Computed values

Sc6WO12 (R-3) was studied in r2SCAN, where its mean atomic volume equals 15 Å³ per atom.
Within r2SCAN, TiMnH4 (P4/mmm) is found to have a density of 4.31 g cm⁻³, a ΔE vs. competing phases of 11 meV per atom, an atomisation energy per atom of 3.16 eV per atom and a density of states at the Fermi level of 0.23 per eV per atom.
Zr3AlC (Cmcm) was studied in r2SCAN, where its bulk modulus B equals 134 GPa.
Rb7Na3Er4(IO3)F21 (R3) (gap: G0W0) was studied in the Bethe-Salpeter equation (on r²SCAN's bands), where its BSE binding energy of the lowest singlet exciton equals 2.398 eV, its offset above S_1 of the lowest singlet exciton that is not optically dark equals 0.000 meV and its singlet–triplet energy gap ΔE_ST equals 838.4 meV.